First-principles data

At the HSE06-D3(BJ)//r2SCAN+rVV10 level, the etch step (*Ge)(*Si)SiF2 + HF(g) → (*Si)SiF3 + *GeH (HF breaking the Si-Ge back bond; once the site has reacted with 1 F2; Ge in place of one of the site's Si neighbours) on Si(100)-(2×1), with one F on each dimer atom (1.18 nm² cell) (remark: not checked against measurements) shows an adsorption energy before reaction (negative if bound) of -0.26 eV and a reaction energy (from the separated reactants to the product) of -0.92 eV.

According to r2SCAN+rVV10, Al(tBu)3 adsorbed on α-cristobalite SiO2(101) with 4.9 single silanols per nm² (intact molecule, surface coverage 0.61 nm^-2) has a net Bader charge on the adsorbate of 0.08 e and a vacuum level shift on adsorption of 0.22 eV.